Computed values

Calculations on cesium neodymium sulfide (CsNdS2) (R-3m) with r²SCAN+rVV10 yield a vibrational Helmholtz free energy at 50 K of 26 meV/atom, a vibrational Helmholtz free energy at 100 K of 21 meV/atom, a vibrational Helmholtz free energy at 200 K of -3 meV/atom, a vibrational Helmholtz free energy at 298 K of -38 meV/atom, a vibrational Helmholtz free energy at 600 K of -187 meV/atom and a vibrational Helmholtz free energy at 1000 K of -445 meV/atom. Calculations on PtP2O6 (Pmna) with DFT-r2SCAN yield a vibrational Helmholtz free energy at 50 K of 99 meV/atom, a vibrational Helmholtz free energy at 100 K of 97 meV/atom, a vibrational Helmholtz free energy at 200 K of 89 meV/atom, a vibrational Helmholtz free energy at 298 K of 76 meV/atom, a vibrational Helmholtz free energy at 600 K of 5 meV/atom and a vibrational Helmholtz free energy at 1000 K of -139 meV/atom. Calculations on ordered Ba0.5Sr0.5Te (R-3m) with r²SCAN+rVV10 yield a vibrational Helmholtz free energy at 50 K of 15 meV/atom, a vibrational Helmholtz free energy at 100 K of 7 meV/atom, a vibrational Helmholtz free energy at 200 K of -25 meV/atom, a vibrational Helmholtz free energy at 298 K of -68 meV/atom, a vibrational Helmholtz free energy at 600 K of -247 meV/atom and a vibrational Helmholtz free energy at 1000 K of -545 meV/atom. Calculations on lithium barium zirconium fluoride (LiBaZr2F11) (I4/m) with DFT-r2SCAN yield a vibrational Helmholtz free energy at 50 K of 53 meV/atom, a vibrational Helmholtz free energy at 100 K of 51 meV/atom, a vibrational Helmholtz free energy at 200 K of 40 meV/atom, a vibrational Helmholtz free energy at 298 K of 20 meV/atom, a vibrational Helmholtz free energy at 600 K of -80 meV/atom and a vibrational Helmholtz free energy at 1000 K of -269 meV/atom.